[HSE06] ordered NaAl0.25Ga0.75PH [Cm, no. 8] (remark: doubtful: it includes the strain energy of another functional's geometry): energy of mixing ΔE_mix (reference states: NaAlPH and NaGaPH, both in space group P63mc) = 0.612 meV atom⁻¹
[PBEsol+D3] ordered NaAl0.75Ga0.25PH [Cm, no. 8] (remark: doubtful: it includes the strain energy of another functional's geometry): energy of mixing ΔE_mix (reference states: NaAlPH and NaGaPH, both in space group P63mc) = 0.898 meV atom⁻¹